Calculated properties

Compound	Space group	Theory	Near-Fermi-level density of states (DOS, window half-width ≈ 0.2 eV) [states/eV per atom]	Mean Fermi speed [10⁵ m/s]
WTe$_2$F	R$\bar{3}$m	HSE06	0.391	5.368